We ran EAM (force field) on AgPt (P4/mmm, #123) and found that its bulk elastic modulus is 192 GPa.
We ran r2SCAN+D3(BJ) on a (001)-oriented film of copper (Cu) (thickness ~7 Å, Al replacing the outermost Cu atoms) and found that its WF is 4.50 eV.
We ran DFT-LDA on neutral interstitial Ge (Ge_{i}) in TiPtGe (I-4m2, #119) (biaxial ε_∥ = +0.8%, (001) plane in the ordered lattice's basis, cell size 24 atoms) and found that its net spin magnetization integrated over the cell is 0.006 Bohr magnetons and its largest single-site spin moment (m_max) is 0.001 Bohr magnetons.
When a free-standing 2D crystal of Bi2Sb2TeSe5 is calculated with DFT (PBE), the IP is 5.67 eV.
We ran DFT (PBEsol) on the (100) facet of TaZrCu (I4mm, #107) (8.6 Å thin film) and found that its mean nearest-neighbour distance is 2.701 angstrom, its extent of the slab's atomic coordinates along the surface normal is 7.284 angstrom and its smallest interatomic separation is 2.601 angstrom.
When the (010) facet of GeSn2N4 (P21/m, #11) (5.0 Å thin film) is calculated with vdW-DF-cx, the WF is 5.57 eV.
When a free-standing 2D crystal of ZrSn2Se6 is calculated with rSCAN, the IP is 6.29 eV.
When TaTi3 (Fm-3m, #225) is calculated with DFT (PBE), the near-Fermi-level density of states (DOS, window half-width ≈ 0.4 eV) is 1.912 states/eV per atom, the degree of spin polarisation around E_F is 4.63 % and the largest single-site spin moment (m_max) is 0.456 Bohr magnetons.
When Cu3TaSe2S2 (Cmm2, #35) is calculated with MACE-MPA-0 (machine-learned potential), the ΔH_f is -0.58 eV per atom.
We ran DFT (PBE) on the (001) facet of gallium antimonide (GaSb) (Pa-3, #205) (3.8 Å thin film) and found that its conduction band minimum below the vacuum level is 3.85 eV. Measurements on GaSb (cubic, F-43m) find an electron affinity of 4.06 eV (300 K).
We ran DFT-LDA on an As dopant on a N site (As_{N}) (site 3 of 4) in ordered Ga0.75Al0.25N (P3m1, #156) (1 of 16 replaced) (remark: doubtful: it includes the strain energy of another functional's geometry) and found that its ΔE_sub is 3.98 eV.
We ran PBE0 on the (110) surface of MgV2O6 (C2/m) (12.7 Å film) and found that its conduction band minimum below the vacuum level is 3.96 eV.
When the (100) facet of Li2Bi2Se3S (Imm2, #44) (14.0 Å thin film) is calculated with PBE0@PBE, the theoretical bandgap is 1.81 eV.
We ran WC on a C dopant on a N site (C_{N}) (site 1 of 3) in Y2Sc3N5 (Immm, #71) (20% C-doped) and found that its theoretical energy separation between the highest filled and lowest empty states is 0.000 eV.
When the (110) facet of B2 cesium iodide (9.9 Å thin film) is calculated with HSE06@PBE, the IP is 5.57 eV. Measurements on CsI (Pm-3m) find an ionisation energy of 6.45 eV (photoelectric threshold).
We ran PBE+D3(BJ) on a H dopant on an O site (H_{O}) (site 4 of 5) in silicon dioxide (SiO2) (C2, #5) (1 of 16 replaced) and found that its theoretical largest energy gap near the Fermi level is 3.547 eV and its theoretical energy separation between the highest filled and lowest empty states is 0.770 eV. In experiments on undoped SiO2 (phase not stated), the band gap is 8.95 eV.
When the (010) facet of AlBN2 (Cm, #8) (8.1 Å thin film) is calculated with HSE06@PBE, the conduction band minimum below the vacuum level is 2.37 eV.
When the (100) surface of CoPtNi2Si4 (P21/m) (7.7 Å film) is calculated with optB86b-vdW (remark: doubtful: it includes the strain energy of another functional's geometry), the surface energy is 1.90 J/m^2.
When ordered Mg0.6Zn0.4O (C2/m, #12) is calculated with rigid-ion Morse (force field), the lowest optical phonon frequency at Γ (imaginary shown as negative) is 147.4 cm^-1.
When the (11-20) facet of ordered Mg0.25Zn0.75O (R3m, #160) (4.8 Å thin film) is calculated with DFT (PBEsol), the surface energy is 1.17 J/m^2.
We ran HSE06 hybrid DFT on a neutral In-on-Sc antisite (In_{Sc}) (site 3 of 3) in Sc6InN7 (C2/m, #12) (28-atom supercell) and found that its theoretical largest energy gap near the Fermi level is 1.767 eV and its theoretical energy separation between the highest filled and lowest empty states is 1.767 eV.
We ran r2SCAN+rVV10 on Y4NiPt3Sb4 (P-43m, #215) and found that its electron band mass is 0.77 m_0.
We ran vdW-DF2 on a Mo dopant on a Ta site (Mo_{Ta}) (site 3 of 3) in Ta5NbC6 (Pmmm, #47) (20% Mo-doped) and found that its near-Fermi-level density of states (DOS, window half-width ≈ 0.4 eV) is 0.421 states/eV per atom.
We ran DFT (PBEsol) on the (110) surface of KIn3 (Fm-3m) (5.4 Å film) and found that its surface energy is 0.17 J/m^2.